Simulation summary

According to PBEsol, Mg2HgZnS4 in Cm, #8 ((010) plane strained biaxially by -3%) has a calculated band gap of 1.40 eV.
At the PBEsol level, NbRh2Zn in I4/mmm shows a calculated band gap of 0.00 eV.
According to HSE06, Sr6Pt2Au in P-31m, #162 has a calculated band gap of 0.00 eV.
According to HSE06, TiPtS2Te2 in P2/m has a calculated band gap of 0.00 eV.
According to MS1, NbSn2S6 in R-3, #148 has a calculated band gap of 0.00 eV.
According to DD-r2SCANH, Si2H7NS in Cc, #9 ((001) plane strained biaxially by +1.5%) has a calculated band gap of 5.26 eV.
According to HSEsol, Sc3In2N5 in Immm, #71 has a calculated band gap of 2.00 eV.
According to HSEsol, La2BiAs in P4/mmm, #123 (at 2 GPa) has a calculated band gap of 0.00 eV.
At the HSE12 level, NiAg4 in Immm, #71 shows a calculated band gap of 0.00 eV.
According to HSE06+D3(BJ), sulfur dioxide in P4_2/mbc, #135 has a calculated band gap of 5.81 eV.
At the PBEsol+SOC level, Mn2FeAl3 in P4/mmm (-2% biaxial strain in the (001) plane) shows a calculated band gap of 0.00 eV.
According to DSH, LiSc2NbO6 in P2_1/c, #14 has a calculated band gap of 6.23 eV.
At the LDA level, YZnIn in C2/m shows a calculated band gap of 0.00 eV.
At the r²SCAN level, CoAg6Al in P4/mmm, #123 ((001) plane strained biaxially by +2.25%) shows a calculated band gap of 0.00 eV.
According to B3LYP+SOC, Ga6AlPSb6 in Imm2 (-3% biaxial strain in the (001) plane, other dimensions held) has a calculated band gap of 1.30 eV.
At the PBEsol level, Hf3VFe4 in P4/mmm, #123 shows a calculated band gap of 0.00 eV.
According to HSE06+D3, Te2PtS6 in C2/m, #12 (+0.75% [010] uniaxial strain) has a calculated band gap of 1.35 eV.
At the WC level, RhCu7 in Fm-3m, #225 shows a calculated band gap of 0.00 eV.
At the LDA level, As4Se2S3 in C2/c, #15 shows a calculated band gap of 0.45 eV.
According to r²SCAN, La2Ir3NiP4 in P-4m2, #115 (shear strain of +3.6% between the [110] and [001] directions) has a calculated band gap of 0.00 eV.
At the HSE06+D3 level, CrO2Cl2 in P2_1, #4 (at 1 GPa) shows a calculated band gap of 3.54 eV.
According to HSE06, In2GaBAs4 in I-42m, #121 has a calculated band gap of 0.66 eV.
According to PBEsol, Nb4Si2BC in P312, #149 has a calculated band gap of 0.00 eV.
At the PBEsol level, HfWO5 in C2/m (+0.5% uniaxial strain along [001]) shows a calculated band gap of 1.86 eV.
According to HSE06, Sr2AsBr in R-3m, #166 (same cell size and shape as Sr2AsCl) has a calculated band gap of 2.03 eV.
According to evGW0@r2SCAN, ZrTeSe4 in C2/m, #12 ((100) plane strained biaxially by +1.5%) has a calculated band gap of 1.03 eV.
In experiments on unstrained Sb2Te3 (R-3m), the band gap is 0.3 eV (300 K). According to M05-2X, Sb2Te3 in P-3m1 (+1% uniaxial strain along [1-100]) has a calculated band gap of 2.41 eV.
At the r²SCAN level, Li2Al2SeS3 in Fmm2, #42 (P1 atomic arrangement with 67% mixed pairs) shows a calculated band gap of 3.23 eV.
At the HSE06 level, In2AlNAs2 in P-3m1 shows a calculated band gap of 0.00 eV.
According to r²SCAN, CoCuAl in I4mm has a calculated band gap of 0.00 eV.
According to HLE17, α-carbon tetrafluoride has a calculated band gap of 11.44 eV.
According to EV93, CaSiH6 in R-3, #148 has a calculated band gap of 2.79 eV.